trigonal Hf2MoCN2 (space group P3m1); PET-MAD-S 1.6 (machine-learned potential); E_form: -1.3 eV per atom
orthorhombic MoTa2NbC4 (space group Pmm2), pressurized to 5 GPa; PET-OMAD-S (machine-learned potential); cell volume per atom: 11 Å^3/atom
cubic Fe (space group Fm-3m); LDA (remark: doubtful); electronic density of states near the Fermi level (within about 0.2 eV): 1.578 states/eV per atom; Fermi velocity averaged over the Fermi surface: 4.027 10⁵ m/s
Zr2N2ClBr, 2D sheet; LDA; E_form: -2.3 eV per atom